{"formula": "Σ = 17 symmetrical [1-10] tilt boundary on the (334) plane in f.c.c. iridium", "xc": "PBEsol", "remark": "the same calculation in r2SCAN missed its lab check", "excess energy of the grain boundary per unit area [J m-2]": 1.528}
{"formula": "alpha-quartz SiO2", "case": "fluorine–germanium complex (FO–GeSi), charge 0, spin 1/2, about C1 symmetry, nucleus: Ge with 3 O at 1.75 to 1.77 Å, part of the defect and with the most spin", "xc": "PBEsol on HSE06 geometries", "remark": "the isotropic part lacks core polarization", "⁷³Ge isotropic HF parameter a [MHz]": -678, "⁷³Ge axial hyperfine parameter b (defined by A∥ = a + 2b) [MHz]": -18.8}